First-principles data

pristine cobalt (0001) substrate, surface Co atom (bonded to 9 Co, and to Cl and W of the adsorbate; 0.1 Å above the adsorbate-free surface's top heavy atom; one of 4 alike) beside reacted WCl6 (split into Cl4W (on Co) and 2 × Cl (on Co)), adsorbed at an areal density of 1.19/nm² by RPBE ΔSCF on r2SCAN+rVV10 geometries (remark: its lab check passed, but had no case like this; other products may be lower; about the mean of a spin-split line) -> core-level Co 2p3/2 binding-energy shift (relative to the substrate's own line) -0.21 eV